Within LDA, InCoF6 (R-3) is found to have a net magnetic moment μ of 0.5 μ_B/atom.

Within HSE06+D3(BJ), NbPt2Se3Te3 (P3m1) is found to have a mean density of states in a window of roughly ±0.2 eV centred on EF of 0.292 states/eV per atom.

NaCu3Se2 (P-3m1) was studied in PBEsol, where its Debye characteristic temperature from elastic data equals 202.1 K.

Within SOGGA11, CaRuSi2 (P4/mmm) is found to have an E_form of -0.3 eV per atom.

Mg4SeTe3 (P-4m2) was studied in r2SCAN, where its min. optical phonon freq. at Γ (imag. as negative) equals 47.68 1/cm, its mean phonon thermal conductivity κph at a temperature of 300 K equals 11.68 W/mK, its lattice thermal conductivity perpendicular to the c axis at 300 K equals 12.60 W/mK, its phonon thermal conductivity along the c-axis at 300 K equals 9.853 W/mK and its average κL at 300 K (isotopically pure) equals 12.35 W/mK.

Within HSE06, CaPbF6 (calcium hexafluoroplumbate(IV)) (Fm-3m) (under 4 GPa) (remark: doubtful: the k-points may have missed a band edge, or a crossing of bands) is found to have a calculated Eg of 6.3 eV.

Within r2SCAN+SOC, Cd3SnTe4 (I-42m) is found to have a V/N of 38 Å³/atom.

Within PBEsol, Ca6SnO8 (Fm-3m) is found to have a single-crystal elastic constant C44 of 66.78 GPa, a Hill-averaged Poisson ratio of 0.234, an isotropic aggregate VP of 7.193 km s⁻¹, a polycrystalline transverse sound velocity of 4.237 km s⁻¹ and a Debye characteristic temperature from elastic data of 577.4 K.

Within TASK, MgHgZn2Se4 (P3m1) is found to have a mh* (harmonic average over directions) of 0.426 m0.

Within WC, CrB-type strontium monosilicide (Cmcm) is found to have a mean density of states in a window of roughly ±0.2 eV centred on EF of 0.384 states/eV per atom.

Sc2AlN3 (Immm) (uniaxially strained by +1.2% along [010]) was studied in HSE06, where its calculated minimum direct energy gap equals 2.909 eV, its strain energy equals 1.319 meV/atom and its uniaxial stress (+ tensile, − compressive) equals 3.469 GPa.

Ca4Zn2SbAsBi2 (Cm) was studied in PET-OMAD-S (machine-learned potential), where its arithmetic mean of the Voigt and Reuss shear moduli equals 25.42 GPa, its Hill-averaged Young's modulus equals 62.98 GPa, its Hill-averaged Poisson ratio equals 0.239, its isotropic aggregate VP equals 3.623 km s⁻¹, its polycrystalline transverse sound velocity equals 2.122 km s⁻¹ and its Debye characteristic temperature from elastic data equals 234.5 K.

Within PET-OMat-S (machine-learned potential), Ti3Ni2PdGe3 (Amm2) is found to have an E_form of -0.6 eV per atom.

Within HSE06, KFe2IO6 (R3) is found to have a mass density of 4.662 g/cc, a mean nearest-neighbour (NN) spacing of 1.931 angstrom, a lattice constant a of 5.571 angstrom, a unit-cell parameter c of 14.86 angstrom and a K-site bond length averaged over the 6 nearest neighbours of 2.699 angstrom.

Within r2SCAN, MgIn2SnS4 (I-42m) is found to have a V/N of 25 Å³/atom.

LiO (dilithium peroxide) (P42/mnm) (uniaxially strained by +0.8% along [100]) was studied in PBEsol, where its min. optical phonon freq. at Γ (imag. as negative) equals 115.8 1/cm.

TaPt2 (Cmcm) (uniaxially strained by +1.5% along [100]) was studied in HSE06, where its calculated Eg equals 0.0 eV.

Sc3AlN4 (Cmmm) was studied in PBEsol, where its calculated minimum direct energy gap equals 0.178 eV.

In3AlSb2As2 (Pmm2) was studied in r2SCAN+SOC, where its In3AlAs4–In3AlSb4 mixing energy (Pmm2 endmembers as reference) equals 25.87 meV/atom.

Within M06-SX, Sr2ZnPBi (P21/m) is found to have a calculated minimum direct energy gap of 0.845 eV.

BeLi2SnS4 (I-4) was studied in r2SCAN, where its me* equals 0.50 m0.

Within N12, Ti6InSn (Pm-3) (remark: without LO-TO splitting) is found to have a highest Γ-point phonon frequency of 285 1/cm.

Mg2AlB6 (R-3m) was studied in PBEsol, where its isotropic aggregate VP equals 10.81 km s⁻¹, its polycrystalline transverse sound velocity equals 6.612 km s⁻¹ and its Debye characteristic temperature from elastic data equals 1044 K.

Hf2MoTl (Cmmm) was studied in HSE03, where its calculated Eg equals 0.0 eV.

Within HSE06, TiNbZn2 (P4/mmm) (uniaxially strained by -1% along [100]) is found to have a V/N of 16 Å³/atom.

Within PBEsol, Li2MgI4 (C2/m) is found to have a polycrystalline transverse sound velocity of 1.283 km s⁻¹ and a Debye characteristic temperature from elastic data of 134.5 K.

V2Al3 (C2/m) was studied in PBEsol, where its V/N equals 14 Å³/atom.

SnPb2SiO8 (Cmmm) was studied in PBEsol, where its E_form equals -1.5 eV per atom.

LiAg3TiSeS3 (R3m) was studied in HSE06, where its calculated Eg equals 2.3 eV.

Within HSE06, In2Al2P3As (R3m) (uniaxially strained by +1% along [0001]) is found to have a calculated minimum direct energy gap of 1.673 eV.

Within PBEsol, InGa4N2As3 (R3m) (under 3 GPa) is found to have a min. optical phonon freq. at Γ (imag. as negative) of 27.18 1/cm.

Within HSE06, Be2Zn5S5Te2 (R3m) is found to have a V/N of 21 Å³/atom.